Simulation summary

The F–Nb complex (F_{O}–Nb_{Hf}) in monoclinic hafnia (minimum-energy configuration at every charge state) was studied in DFT-r2SCAN (remark: the supercell may bias an open shell's anisotropy; not checked against measurements), where its lowest principal value of the elastic dipole (positive if it expands the crystal) (charge 0) equals -0.4 eV, its middle principal value of the elastic dipole (positive if it expands the crystal) (charge 0) equals 2.1 eV and its highest principal value of the elastic dipole (positive if it expands the crystal) (charge 0) equals 5.1 eV.

Li at an interstitial site in rhombohedral LAO (in the most stable geometry along its diffusion pathway) was studied in DFT-PBEsol (remark: rough, as the host's stress is far from linear; depends on the cell's size; not checked against measurements), where its lowest principal value of the elastic dipole (positive if it expands the crystal) (charge +1, Fermi level at the valence band top) equals 2.3 eV, its middle principal value of the elastic dipole (positive if it expands the crystal) (charge +1, Fermi level at the valence band top) equals 7.1 eV and its highest principal value of the elastic dipole (positive if it expands the crystal) (charge +1, Fermi level at the valence band top) equals 18.0 eV.

The C–Ge complex (C_{Al}–Ge_{Al}) in alpha-aluminum oxide in R3̄c, rhombohedral (minimum-energy configuration at every charge state) was studied in DFT-HSE06 (remark: the supercell may bias an open shell's anisotropy; not checked against measurements), where its lowest principal value of the elastic dipole (positive if it expands the crystal) (charge +1, Fermi level at the valence band top) equals -7.0 eV, its middle principal value of the elastic dipole (positive if it expands the crystal) (charge +1, Fermi level at the valence band top) equals -7.0 eV and its highest principal value of the elastic dipole (positive if it expands the crystal) (charge +1, Fermi level at the valence band top) equals 14.4 eV.

Within DFT-r2SCAN, the Be–Ti complex (Be_{Ga}–Ti_{Ga}) in beta-gallium(III) oxide (minimum-energy configuration at every charge state) (remark: the supercell may bias an open shell's anisotropy; not checked against measurements) is found to have a lowest principal value of the elastic dipole (positive if it expands the crystal) (charge +1, Fermi level at the valence band top) of -7.5 eV, a middle principal value of the elastic dipole (positive if it expands the crystal) (charge +1, Fermi level at the valence band top) of -6.9 eV and a highest principal value of the elastic dipole (positive if it expands the crystal) (charge +1, Fermi level at the valence band top) of -5.3 eV.

B on Si's site next to S on Si's site in diamond cubic Si in Fd-3m (in its lowest form at each charge) was studied in DD-r2SCAN, where its lowest principal value of the elastic dipole (positive if it expands the crystal) (charge +1, Fermi level at the valence band top) equals -10.8 eV, its middle principal value of the elastic dipole (positive if it expands the crystal) (charge +1, Fermi level at the valence band top) equals -10.8 eV and its highest principal value of the elastic dipole (positive if it expands the crystal) (charge +1, Fermi level at the valence band top) equals 0.6 eV.

The S–F complex (S_{C}–Fᵢ) in 4H-silicon carbide (minimum-energy configuration at every charge state) was studied in DFT-r2SCAN (remark: not checked against measurements), where its lowest principal value of the elastic dipole (positive if it expands the crystal) (charge +1, Fermi level at the valence band top) equals 23.4 eV, its middle principal value of the elastic dipole (positive if it expands the crystal) (charge +1, Fermi level at the valence band top) equals 25.7 eV and its highest principal value of the elastic dipole (positive if it expands the crystal) (charge +1, Fermi level at the valence band top) equals 26.1 eV.

Within DFT-r2SCAN, a Ti dopant on a Zn site in cubic zinc(II) selenide (minimum-energy configuration at every charge state) (remark: not checked against measurements) is found to have a lowest principal value of the elastic dipole (positive if it expands the crystal) (charge +1, Fermi level at the valence band top) of 3.6 eV, a middle principal value of the elastic dipole (positive if it expands the crystal) (charge +1, Fermi level at the valence band top) of 3.6 eV and a highest principal value of the elastic dipole (positive if it expands the crystal) (charge +1, Fermi level at the valence band top) of 4.5 eV.

Li on Ga's site next to Sn on Ga's site in wurtzite GaN in P63mc (in its lowest form at each charge) was studied in DD-r2SCAN (remark: the spin is unsure; not checked against measurements), where its lowest principal value of the elastic dipole (positive if it expands the crystal) (charge +1, Fermi level at the valence band top) equals 9.5 eV, its middle principal value of the elastic dipole (positive if it expands the crystal) (charge +1, Fermi level at the valence band top) equals 12.9 eV and its highest principal value of the elastic dipole (positive if it expands the crystal) (charge +1, Fermi level at the valence band top) equals 14.3 eV.

Within DFT-HSE06, vanadium (V, which isn't a vacancy) on Sn's site in rutile SnO2 in P42/mnm (in its lowest form at each charge) (remark: the supercell may bias an open shell's anisotropy; not checked against measurements) is found to have a lowest principal value of the elastic dipole (positive if it expands the crystal) (charge -1, Fermi level at the valence band top) of -4.3 eV, a middle principal value of the elastic dipole (positive if it expands the crystal) (charge -1, Fermi level at the valence band top) of -3.9 eV and a highest principal value of the elastic dipole (positive if it expands the crystal) (charge -1, Fermi level at the valence band top) of -2.5 eV.

The Be–Si complex (Be_{Ga}–Si_{Ga}) in cubic gallium(III) arsenide (minimum-energy configuration at every charge state) was studied in DFT-r2SCAN, where its lowest principal value of the elastic dipole (positive if it expands the crystal) (charge 0) equals -7.1 eV, its middle principal value of the elastic dipole (positive if it expands the crystal) (charge 0) equals -7.1 eV and its highest principal value of the elastic dipole (positive if it expands the crystal) (charge 0) equals -7.0 eV.

Within DFT-HSE06, the Sr–vacancy complex (Sr_{La}–Vac_{O}) in hexagonal lanthana (minimum-energy configuration at every charge state) (remark: the supercell may bias an open shell's anisotropy; not checked against measurements) is found to have a lowest principal value of the elastic dipole (positive if it expands the crystal) (charge 0) of 2.9 eV, a middle principal value of the elastic dipole (positive if it expands the crystal) (charge 0) of 6.1 eV and a highest principal value of the elastic dipole (positive if it expands the crystal) (charge 0) of 6.9 eV.

Within DFT-r2SCAN, the Ga–vacancy complex (Ga_{Zr}–Vac_{O}) in monoclinic zirconium dioxide in P2₁/c, monoclinic (minimum-energy configuration at every charge state) (remark: not checked against measurements) is found to have a lowest principal value of the elastic dipole (positive if it expands the crystal) (charge +1, Fermi level at the valence band top) of -11.3 eV, a middle principal value of the elastic dipole (positive if it expands the crystal) (charge +1, Fermi level at the valence band top) of -6.0 eV and a highest principal value of the elastic dipole (positive if it expands the crystal) (charge +1, Fermi level at the valence band top) of 0.6 eV.

La on Hf's site next to P on Si's site in HfSiO4 in I41/amd (in its lowest form at each charge) was studied in HSEsol (remark: not checked against measurements), where its lowest principal value of the elastic dipole (positive if it expands the crystal) (charge 0) equals 19.2 eV, its middle principal value of the elastic dipole (positive if it expands the crystal) (charge 0) equals 24.3 eV and its highest principal value of the elastic dipole (positive if it expands the crystal) (charge 0) equals 24.5 eV.

Within DFT-r2SCAN, C on N's site next to S on N's site in wurtzite AlN in P63mc (in its lowest form at each charge) (remark: the pair may not be bound; not checked against measurements) is found to have a lowest principal value of the elastic dipole (positive if it expands the crystal) (charge +2, Fermi level at the valence band top) of 5.7 eV, a middle principal value of the elastic dipole (positive if it expands the crystal) (charge +2, Fermi level at the valence band top) of 18.6 eV and a highest principal value of the elastic dipole (positive if it expands the crystal) (charge +2, Fermi level at the valence band top) of 31.2 eV.

The Mg–Sn complex (Mg_{In}–Sn_{In}) in zinc-blende indium(III) phosphide in F4̄3m, cubic (minimum-energy configuration at every charge state) was studied in DFT-r2SCAN, where its lowest principal value of the elastic dipole (positive if it expands the crystal) (charge 0) equals -1.2 eV, its middle principal value of the elastic dipole (positive if it expands the crystal) (charge 0) equals -1.1 eV and its highest principal value of the elastic dipole (positive if it expands the crystal) (charge 0) equals -0.9 eV.

Within DD-r2SCAN, the F–F complex (F_{O}–F_{O}) in alpha-beryllia (minimum-energy configuration at every charge state) (remark: not checked against measurements) is found to have a lowest principal value of the elastic dipole (positive if it expands the crystal) (charge 0) of 3.5 eV, a middle principal value of the elastic dipole (positive if it expands the crystal) (charge 0) of 14.5 eV and a highest principal value of the elastic dipole (positive if it expands the crystal) (charge 0) of 19.8 eV.

Within DFT-r2SCAN, the Mg–Ti complex (Mg_{Si}–Ti_{Si}) in beta-silicon nitride (minimum-energy configuration at every charge state) (remark: the supercell may bias an open shell's anisotropy; not checked against measurements) is found to have a lowest principal value of the elastic dipole (positive if it expands the crystal) (charge -1, Fermi level at the valence band top) of 22.6 eV, a middle principal value of the elastic dipole (positive if it expands the crystal) (charge -1, Fermi level at the valence band top) of 26.1 eV and a highest principal value of the elastic dipole (positive if it expands the crystal) (charge -1, Fermi level at the valence band top) of 31.9 eV.

Within DD-r2SCAN, Ag on Ga's site in CuAu-I ordered InGaAs2 in P-4m2 (an ordered alloy, in its lowest form at each charge) (remark: not checked against measurements) is found to have a lowest principal value of the elastic dipole (positive if it expands the crystal) (charge -2, Fermi level at the valence band top) of 1.9 eV, a middle principal value of the elastic dipole (positive if it expands the crystal) (charge -2, Fermi level at the valence band top) of 1.9 eV and a highest principal value of the elastic dipole (positive if it expands the crystal) (charge -2, Fermi level at the valence band top) of 5.8 eV.

Au at an interstitial site in sinoite (disilicon dinitride oxide) (in the most stable geometry along its diffusion pathway) was studied in DFT-r2SCAN (remark: not checked against measurements), where its lowest principal value of the elastic dipole (positive if it expands the crystal) (charge +1, Fermi level at the valence band top) equals 0.2 eV, its middle principal value of the elastic dipole (positive if it expands the crystal) (charge +1, Fermi level at the valence band top) equals 1.1 eV and its highest principal value of the elastic dipole (positive if it expands the crystal) (charge +1, Fermi level at the valence band top) equals 2.3 eV.